compound; space group; system; functional; remark; surface energy per unit area [J/m^2]
Cr2Mn; P-3m1; (10-10) surface plane, 10.2-Å-thick slab; HISS; doubtful: it includes the strain energy of another functional's geometry; 3.69
PdRh4Ta5; P4/mmm; (101) surface plane, 8.4-Å-thick slab; HSE; doubtful: it includes the strain energy of another functional's geometry; 2.75
CuOSeY; P4/nmm; (100) surface plane, 7.7-Å-thick slab; r²SCAN; -; 0.94
BGa2P3; P3m1; (11-20) surface plane, 7.3-Å-thick slab; TM; doubtful: it includes the strain energy of another functional's geometry; 0.69
Al4Ge2RhY2; I4/mmm; (100) surface plane, 8.3-Å-thick slab; SevenNet-0 (machine-learned potential); -; 0.96
SbScTi2; Cmcm; (110) surface plane, 7.8-Å-thick slab; PET-MAD-S 1.6 (machine-learned potential); -; 1.91
W2Mo; I4/mmm; (001) surface, 9.4 Å film; EAM (force field); -; 3.21
Al3Cu4W; P4/mmm; (110) surface plane, 3.9-Å-thick slab; HSE; doubtful: it includes the strain energy of another functional's geometry; 1.30
O8SrV3; C2/m; (100) surface plane, 8.6-Å-thick slab; r²SCAN; -; 1.12
elpasolite CrF6NaRb2; -; (110) surface plane, 11.9-Å-thick slab; r²SCAN+rVV10; -; 0.65
CeLi2N2; P-3m1; (10-11) surface plane, 8.0-Å-thick slab; N12; -; 0.63
GeSY; I4/mmm; (100) surface plane, 7.5-Å-thick slab; vdW-DF3-opt2; doubtful: it includes the strain energy of another functional's geometry; 1.20